Calculated properties

- anatase titanium dioxide [I4$_{1}$/amd], pair made of O-site F and O-site N (F$_{O}$–N$_{O}$), charge +1, spin 1/2, about Cs symmetry, nucleus: F with 3 Ti at 2.05 to 2.26 Å, part of the defect, 2.54 Å from the atom with the most spin: HSE06 hybrid DFT (remark: this charge is never the stable one; in a test radical the isotropic part was over 25% off the all-electron value) ¹⁹F principal hyperfine coupling constant (smallest in magnitude) -1.07 MHz, ¹⁹F principal hyperfine coupling constant (intermediate in magnitude) -8.59 MHz, principal fluorine-19 hyperfine coupling of greatest magnitude -18.0 MHz, core-electron contribution A$_{1c}$ to the ¹⁹F Fermi contact term -2.87 MHz
- bixbyite indium oxide, pair made of In-site Ga and F at an interstitial site (Ga$_{In}$–F$_{i}$), charge 0, spin 1/2, on the In site with 6 O at a mean 2.18 Å, about C1 symmetry, nucleus: F with 2 In at 2.11 to 2.14 Å and 1 O at 2.34 Å, part of the defect, 2.34 Å from the atom with the most spin: HSE06 hybrid DFT (remark: in a test radical the isotropic part was over 25% off the all-electron value) ¹⁹F principal hyperfine coupling constant (smallest in magnitude) -4.14 MHz, ¹⁹F principal hyperfine coupling constant (intermediate in magnitude) -4.99 MHz, principal fluorine-19 hyperfine coupling of greatest magnitude 303 MHz, core-electron contribution A$_{1c}$ to the ¹⁹F Fermi contact term -69.8 MHz
- monoclinic hafnium oxide [P2$_{1}$/c], pair made of O-site F and Hf-site Sr (F$_{O}$–Sr$_{Hf}$), charge 0, spin 1/2, on the O site with 3 Hf at a mean 2.08 Å, about C1 symmetry, nucleus: F with 2 Hf at 2.07 to 2.20 Å and 1 Sr at 2.30 Å, part of the defect, 3.09 Å from the atom with the most spin: HSE06 hybrid DFT (remark: this charge is never the stable one; in a test radical the isotropic part was over 25% off the all-electron value) ¹⁹F principal hyperfine coupling constant (smallest in magnitude) -2.21 MHz, ¹⁹F principal hyperfine coupling constant (intermediate in magnitude) -2.74 MHz, principal fluorine-19 hyperfine coupling of greatest magnitude 2.90 MHz, core-electron contribution A$_{1c}$ to the ¹⁹F Fermi contact term -0.07 MHz